Computed values

Crystal  Space group  System  Functional  Remark  E_form [eV]
Sc3RuCoGa4  P3  neutral Co interstitial, 27-atom cell, from the pure elements  BEEF-vdW  doubtful: it includes the strain energy of another functional's geometry  1.87